At the rev-vdW-DF2 level, Al(Me-amd)I2 adsorbed on Al/Cu-terminated θ-CuAl2(101) (Me-amd: N,N'-dimethylacetamidinate) shows a d(C–C) in the adsorbate of 1.50 Å and a r_max(Al–I), adsorbate-internal bonds of 2.69 Å.